First-principles data

With rev-vdW-DF2, we obtain for SiBrCl adsorbed on the TiSi2 (131) facet terminated by silicon and titanium (C54 structure, a axis shortest, c axis longest) (remark: some starts fell apart, so it may be short-lived) a shortest bond from adsorbate Cl to surface Ti of 2.48 Å, a shortest bond from adsorbate Si to surface Si of 2.33 Å, a shortest bond from adsorbate Si to surface Ti of 2.75 Å, a shortest bond from adsorbate Br to surface Ti of 2.66 Å, a Cl-Si bond length within the adsorbate of 2.33 Å and a Si-Br bond length within the adsorbate of 2.50 Å.

Calculations on MoOCl4 on O-terminated TiN(111), with a full O layer occupying the next N layer's sites (molecular adsorbate, areal density 1.08 nm⁻²) with vdW-DF2 (remark: an idealized termination; a bond of the surface opens) yield a shortest bond from adsorbate Cl to surface Ti of 2.53 Å.